Simulation summary

GaPSe2S2 in P1 by r²SCAN+rVV10 and r²SCAN (remark: signs depend on the cell's orientation) => piezoelectric constant d21 1.6 pC/N, piezoelectric constant d22 1.1 pC/N, piezoelectric constant d23 -1.0 pC/N, piezoelectric constant d24 -0.3 pC/N, piezoelectric constant d25 -1.3 pC/N, piezoelectric constant d26 -1.4 pC/N